Simulation summary

With DFT (PBEsol), we obtain for potassium indium fluoride (KInF<sub>3</sub>) (R-3) a θ<sub>D</sub> from the mean sound velocity of 206.7 K.

Calculations on indium gallium aluminum nitride (InGa<sub>3</sub>Al<sub>2</sub>N<sub>6</sub>) (C222) with PET-OMAD-S (machine-learned potential) yield a θ<sub>D</sub> from the mean sound velocity of 590.1 K.